{"formula": "(100)-oriented tetragonal InAg3Ca surface", "sg": "No. 107", "case": "4.1 Å film", "xc": "N12", "remark": "doubtful", "DOS within ~0.2 eV of EF [states/eV per atom]": 0.480}
{"formula": "(11-20)-oriented rhombohedral Cu5AgNi surface", "sg": "No. 160", "case": "6.5 Å film", "xc": "WC", "DOS within ~0.2 eV of EF [states/eV per atom]": 0.519, "spin polarisation in the vicinity of the Fermi level [%]": -26.72, "maximum site-projected spin moment [μB]": 0.529}